Calculated properties

With LDA on r²SCAN+rVV10 geometries, we obtain for a Pca2_1 ZrO₂ (001) slab in vacuum (6 cation layers) (polar axis c, 1×2 cell, with 2 × (OH⁻ added on the positive face and H⁺ added on the negative face), doped with 1 Ta for Zr and 1 N for O per 53 Å² cell, dopants in the outermost cation layer at the polarization's positive face) (remark: the same calculation in r2SCAN+rVV10 missed its lab check; includes a lasting rearrangement of the host) an E_seg relative to the middle of the film (negative means favorable) of -1.083 eV per Ta.